Q: What does HSE06 hybrid DFT give for a defect pair of substitutional Sc on the Zr site and substitutional La on the Zr site in baddeleyite (O2Zr) (-1 charge state, S = 1/2, symmetry close to C1) (remark: this charge is never the stable one)?
A: The net spin on all the La atoms is 0.02 electrons, the net spin on all the O atoms is 1.01 electrons, the net spin on all the Sc atoms is -0.01 electrons and the net spin on all the Zr atoms is -0.02 electrons.

Q: What does LAK on r2SCAN geometries give for an O atom (bonded to 4 Zn at 1.94 to 2.01 Å) in amorphous ternary oxide containing gallium and zinc in a mole ratio of 1 to 1 (defect-free quenched configuration #4) (remark: such values missed their lab check; a learned potential made the glass)?
A: The quadrupole coupling C_Q of ¹⁷O is 2.59 MHz.

Q: What does LC-ωPBE-D3(BJ)/SMD//B3LYP-D4 give for the aqueous reaction SiF3-N(SiH3)2 + OH⁻ (Si–N scission, SiN_x cluster model) (no extra explicit waters, [etchant] = 1 mol/L, by an associative mechanism) (remark: this method missed its lab check; no saddle was found, so a constrained structure stands in for it; with so few waters the separated reactants lie too high, so the etchant seems too reactive)?
A: The Gibbs energy of the first transition state relative to the separated reactants (Si-O forms, 25 °C) is 28.4 kJ/mol.

Task: estimate the r2SCAN on HSE06 geometries result for a defect pair of a N vacancy defect and substitutional B on the Al site in w-AlN (charge +2, spin 1/2, about Cs symmetry, nucleus: N with 4 Al at 1.84 to 1.91 Å, 1.84 Å from the atom with the most spin, mean of 2 alike) (remark: in a test radical the isotropic part was over 25% off the all-electron value).
Answer: isotropic ¹⁴N hyperfine coupling a 7.44 MHz and axial ¹⁴N hyperfine coupling b (A∥ = a + 2b) 1.74 MHz

Task: estimate the RPBE//rev-vdW-DF2 result for CHOH adsorbed on Rh(111) precovered with 3.0 PF3 per nm² (1.01 nm² cell) (remark: the same calculation in rev-vdW-DF2 missed its lab check on clean surfaces; an adsorbed state may be short-lived).
Answer: formation energy (against CH4(g), H2O(g) and H2(g)) 1.96 eV and change in adsorption energy from the clean surface (positive if weaker) 0.05 eV

Task: estimate the PBEsol ΔSCF on r2SCAN+rVV10 geometries result for a surface Ti atom (bonded to 5 O, and to N of the adsorbate; 0.8 Å below the adsorbate-free surface's top heavy atom) beside intact adsorbed NF3 on pristine anatase TiO2(101) (surface coverage 0.86 nm⁻²) (remark: its lab check passed, but had no case like this; at best metastable, as a reacted form is lower; less sure for a transition metal in a compound).
Answer: core-level Ti 2p3/2 binding-energy shift (relative to the substrate's own line) -0.07 eV

Q: What does RPBE//rev-vdW-DF2 give for the dissociation of adsorbed Si2H6 into adsorbed SiH3SiH2 and H on Ni/Si-terminated NiSi(010) (b < a < c setting) (remark: not checked against measurements; an adsorbate has partly split)?
A: The reaction energy (each species adsorbed separately) is -0.61 eV.

Q: What does r2SCAN+rVV10 give for the band of the O-H stretch of hydrogen-bonded OH bonded to Si (the 3rd highest in wavenumber of 3 such; one mode per cell) at the reacting site after the step O-H* + Si(nPr)(OMe)3 → O-Si(OMe)3* + C3H8 on α-cristobalite SiO2(101) slab bearing 4.9 single silanols (≡Si-OH) per square nanometer of surface (computational cell 1.6 nm² in area) (remark: such values missed their lab check in r2SCAN+rVV10; the product may have lower forms)?
A: The harmonic wavenumber is 3337 cm-1 and the harmonic wavenumber with D in place of H is 2436 cm-1.

Q: What does rev-vdW-DF2//r2SCAN+rVV10 give for the etch step (*Si)(*SiF)SiF2 + F2(g) → (*Si)SiF3 + *SiF2 (F2 breaking the Si-Si chain bond; once the site has reacted with 1 F2) on Si(110), with one F on each top Si atom (1.25 nm² cell) (remark: not checked against measurements)?
A: The adsorption energy before reaction (negative if bound) is -0.12 eV and the reaction energy (from the separated reactants to the product, at the best site found) is -7.35 eV.

Q: What does ωB97M-V/C-PCM//B3LYP-D4 give for oxidation of the GeH3-H Ge-H bond by H2O2 in F⁻-containing aqueous solution (concerted oxidation pathway, 3 extra explicit waters, 1 mol L⁻¹ pre-associated etchant) (remark: this method missed its lab check; probably too high, as this functional overestimates saddles with a long O-O bond)?
A: The Gibbs energy of the transition state relative to the separated reactants (Ge-O forms, H-O forms, Ge-H breaks, O-O breaks and H transfer, 25 °C) is 176.4 kJ/mol.

Task: estimate the HSE06 ΔSCF on r2SCAN geometries result for an In atom (with a share of the trapped electrons; neighbours O at 2.13, 2.13, 2.21 and 2.27 Å; nearest metal In at 2.92 Å; 5.44 Å from the defect) at interstitial H (charge -1; as a hydroxyl; nearest metals In at 2.6 Å, In at 2.7 Å, In at 2.7 Å, In at 2.7 Å and In at 2.9 Å) in glassy In2O3 (remark: not checked against measurements; a learned potential made the glass; it may ionize in a larger cell; metals trap two of the electrons, and in HSE06 such forms are almost never as stable as charge +1; without the cell's charged background, about 0.2 eV higher per unit of positive charge).
Answer: core-level In 3d binding-energy shift (relative to its element's mean in the defect-free film) -0.66 eV

Q: What does r2SCAN on r2SCAN+rVV10 geometries give for a Si atom (bonded to 2 H and 2 N, and to O of the surface) of intact adsorbed SiH2(NHtBu)2 on bare MgO(100) (coverage 0.71 per nm²)?
A: The Bader charge of Si (ground state) is 2.97 e, the Bader charge of Si (with the core hole, counting its charge) is 2.59 e and the adsorbate's gain of Bader electrons with the core hole (which overstates the charge transfer) is 0.27.

Task: estimate the r2SCAN ΔSCF on r2SCAN+rVV10 geometries result for a C atom (in CO; bonded to O, and to 3 Cu of the surface) of the adsorbed product of the step Ni(CO)4 → Ni(CO)3* + CO* on clean Cu(111) surface (surface coverage 1.14 nm⁻²) (remark: its lab check passed, but had no case like this; the product may have lower forms).
Answer: core-level C 1s binding energy (from the Fermi level, calibrated to one measured line) 285.62 eV

Q: What does rev-vdW-DF2 give for Nb_5/α-Al2O3(0001) (clean surface) (most favorable adsorption geometry found, cluster unreacted with the surface) (remark: the same calculation in r2SCAN+rVV10 missed its lab check)?
A: The binding energy per atom against isolated adatoms (positive if bound) is 1.97 eV, the energy to detach one atom as an isolated adatom is 2.73 eV, the energy per atom relative to the bulk metal is 1.92 eV and the energy to split into adsorbed clusters of 3 and 2 atoms is 3.38 eV.

Task: estimate the r2SCAN+rVV10 result for an isolated slab with 6 metal-atom layers built from bulk ferroelectric Pca21 HfO2 in the (001) orientation (c as the polar axis, (1×2) cell, adsorbates: 2 OH⁻ (positive face) and 2 H⁺ (negative face), defects per 52 Å² cell: 1 Ca_Hf and 1 V_O, dopant site: outermost cation layer at the negative polar face) (remark: not checked against measurements; sensitive to the arrangement of H).
Answer: change on doping in the vacuum-level step (polarization's positive face minus polarization's negative face) -0.95 eV

Task: estimate the r2SCAN meta-GGA result for interstitially incorporated Rh in amorphous Nb2O5 (in charge state +3, mean value across supercells) (remark: a learned potential made the glass).
Answer: Bader charge of Rh (at the transition state of migration) 1.24 e, net spin moment (at the transition state of migration) 0.0 μB, distance from Rh to its nearest atom (at the transition state of migration) 1.94 Å and strain energy of the glass (at the transition state of migration) 5.04 eV

Task: estimate the r2SCAN+rVV10 result for WF6/Re(0001), clean surface (molecular adsorption, coverage 0.95 nm⁻²) (remark: partly dissociated, with a bond stretched by over 18%; at best metastable, as a reacted form is lower in r2SCAN+rVV10).
Answer: deformation energy of the surface 0.37 eV, deformation energy of the adsorbate 4.88 eV, interaction energy of the deformed adsorbate and surface -6.51 eV and nonlocal dispersion term of the adsorption energy -0.64 eV

Task: estimate the r2SCAN with semicore states result for a Ga atom (bonded to 4 O at 1.84 to 1.88 Å) (the higher in coupling of 2 such) in amorphous ternary oxide containing indium and gallium in a mole ratio of 1 to 5 (defect-free quenched configuration #8) (remark: such values missed their lab check; a learned potential made the glass).
Answer: quadrupole coupling C_Q of ⁷¹Ga 11.8 MHz

Task: estimate the PBE0-D3(BJ)/SMD//B3LYP-D4 with 12 explicit outer waters result for the aqueous equilibrium [Sn(C3H2O4)(OH)2(H2O)2] ⇌ [Sn(C3H2O4)(OH)3(H2O)]⁻ + H⁺ (ligand, in any protonation state: malonate) (remark: the same calculation in ωB97M-V/SMD missed its lab check; the method's mean absolute error on like measurements is 2.2 log units).
Answer: pKa at 25 °C 3.8

Q: What does r2SCAN meta-GGA give for O vacancy near the amorphous Hf0.5Zr0.5O2/amorphous SiO2 interface (5.4 Å into the amorphous SiO2 from interface 1, total charge 0, reaction: Si-Si + H2 → Si-H + H-Si) (remark: one path at one site in one model; the products have a lower arrangement; only H's modes are counted; not checked against measurements)?
A: The zero-point correction to the forward barrier (with hydrogen) is 0.093 eV, the zero-point correction to the forward barrier (with deuterium) is 0.066 eV, the zero-point correction to the reverse barrier (with hydrogen) is -0.111 eV, the zero-point correction to the reverse barrier (with deuterium) is -0.078 eV, the zero-point correction to the reaction energy (with hydrogen) is 0.204 eV and the zero-point correction to the reaction energy (with deuterium) is 0.144 eV.

Task: estimate the HSE06 on r2SCAN geometries result for an O atom (bonded to 4 In; 3.32 Å from the defect) at an O vacancy (charge 0; the missing O was bonded to 3 In; nearest metals In at 1.6 Å, In at 2.0 Å, In at 2.1 Å, Zn at 3.6 Å and Zn at 3.6 Å) in amorphous In-Zn oxide (In:Zn = 2:1) (remark: such values missed their lab check; a learned potential made the glass).
Answer: quadrupole coupling C_Q of ¹⁷O 2.29 MHz

Q: What does LAK on r2SCAN geometries give for an O atom (bonded to 3 Ga; 3.44 Å from the defect) at interstitial H (charge +1; as a hydroxyl; nearest metals Ga at 2.4 Å, Ga at 2.5 Å, Ga at 2.9 Å, Ga at 3.1 Å and Zn at 3.3 Å) in amorphous ternary oxide containing gallium and zinc in a mole ratio of 5 to 1 (remark: such values missed their lab check; a learned potential made the glass)?
A: The quadrupole coupling C_Q of ¹⁷O is 5.66 MHz.

Q: What does B2GP-PLYP-D3(BJ)//ωB97X-D3(BJ) give for the gas-phase dissociative ionization e⁻ + MgH(NEt2) → MgH + NEt2⁺ (rearranged) + 2 e⁻ (remark: not checked against measurements)?
A: The thermochemical threshold energy at 0 K is 8.14 eV.

Task: estimate the r2SCAN ΔSCF on r2SCAN+rVV10 geometries result for a Cl atom (in Cl3Zr; bonded to Zr; one of 2 alike) of the adsorbed product of the step O-H* + ZrCl4 → O-ZrCl3* + HCl on hydroxylated (010) surface of β-Ga2O3 with OH densities of 5.8 nm⁻² (terminal) and 5.8 nm⁻² (bridging) (surface coverage 0.73 nm⁻²) (remark: its lab check passed, but had no case like this; the product may have lower forms).
Answer: core-level Cl 2p3/2 binding energy (from the vacuum level of the adsorbate-free surface, calibrated to one measured line) 203.28 eV